First-principles data

We ran r2SCAN on r2SCAN+rVV10 geometries on a Cl atom (bonded to B; one of 3 alike) of intact adsorbed BCl3 on (101)-oriented α-cristobalite SiO2 with surface concentrations of 2.4 × 10¹⁴ OSi(CH3)3/cm² and 2.4 × 10¹⁴ OH/cm² (adsorbed at an areal density of 0.61/nm²) (remark: one of several forms of this termination; at best metastable, as a reacted form is lower) and found that its ground-state Bader charge of Cl is -0.71 e, its final-state Bader charge of Cl, including the core-hole charge is 0.03 e, its screening electrons gained by the adsorbate with the core hole (Bader count, which overstates charge transfer) is 0.12 and its max–min spread in initial-state Cl 2p3/2 chemical shifts among like atoms is 0.07 eV.
We ran r2SCAN on r2SCAN+rVV10 geometries on one He atom in InGaZnO4 (amorphous) (guest in the most stable position of one cell, its centre 2.27 Å from the nearest atom of the empty glass, nearest guest–host pair He–Ga at 2.31 Å) (remark: not checked against measurements; a learned potential made the glass) and found that its solution energy (relative to the free gas, negative if bound) is 0.26 eV.